r2SCAN+rVV10 with HSE06 band edges gives the point defect P_i in SrCa2P2 (P-3m1) (remark: further charges may be stable) an unpaired electron count at charge +3 of 0.00, an unpaired electron count at charge +2 of 1, an unpaired electron count at charge +1 of 0.00, an unpaired electron count at charge -1 of 0.00, an unpaired electron count at charge -2 of 1 and an unpaired electron count at charge -3 of 0.00. r2SCAN with HSE06 band edges gives P vacancy in SrSi7P10 (P1) (site 1a at 0.55 0.16 0.91) an unpaired electron count at charge +1 of 0.00, an unpaired electron count at charge 0 of 1 and an unpaired electron count at charge -1 of 0.00. r2SCAN+rVV10 with HSE06 band edges gives the point defect Mg_La in KLaTe2 (R-3m) an unpaired electron count at charge +1 of 0.00, an unpaired electron count at charge 0 of 1 and an unpaired electron count at charge -1 of 0.00. r2SCAN+rVV10 with HSE06 band edges predicts that Mn on Sb's site in BiSb3Te6 (Cm) (site 2a at 0.19 0 0.4) (remark: further charges may be stable) has an unpaired electron count at charge -1 of 5. r2SCAN with HSE06 band edges predicts that F on O's site in Ba2TiSnO6 (Fm-3m) (remark: further charges may be stable) has an unpaired electron count at charge +1 of 0.00 and an unpaired electron count at charge 0 of 1. r2SCAN with HSE06 band edges gives La on Ca's site in CaSi(BO3)2 (R-3) an unpaired electron count at charge +1 of 0.00, an unpaired electron count at charge 0 of 1, an unpaired electron count at charge -1 of 0.00, an unpaired electron count at charge -2 of 1 and an unpaired electron count at charge -3 of 0.00. r2SCAN with HSE06 band edges gives the point defect In_Si in thortveitite-type In2Si2O7 an unpaired electron count at charge +1 of 0.00, an unpaired electron count at charge 0 of 1 and an unpaired electron count at charge -1 of 0.00. r2SCAN with HSE06 band edges predicts that O on Sb's site in TaRuSb (F-43m) (remark: further charges may be stable) has an unpaired electron count at charge 0 of 1, an unpaired electron count at charge -1 of 0.00 and an unpaired electron count at charge -3 of 0.00. r2SCAN+rVV10 with HSE06 band edges predicts that the point defect N_O in pyrophyllite dehydroxylate (Al2Si4O11) (lattice site 2i, frac. coords [0.4, 0.18, 0.63]) has an unpaired electron count at charge 0 of 1 and an unpaired electron count at charge -1 of 0.00. r2SCAN with HSE06 band edges predicts that the point defect Zn_Ga in alpha-Ga2O3 (R-3c) has an unpaired electron count at charge +1 of 2, an unpaired electron count at charge 0 of 1 and an unpaired electron count at charge -1 of 0.00. r2SCAN+rVV10 with HSE06 band edges gives the point defect V_Cd in Cd2ZnTe2Se (Cmc21) (remark: further charges may be stable) an unpaired electron count at charge +2 of 0.00, an unpaired electron count at charge 0 of 0.00, an unpaired electron count at charge -1 of 1 and an unpaired electron count at charge -2 of 0.00. r2SCAN with HSE06 band edges gives the point defect N_i in hexagonal InN (remark: further charges may be stable) an unpaired electron count at charge +3 of 0.00, an unpaired electron count at charge +2 of 1 and an unpaired electron count at charge +1 of 2.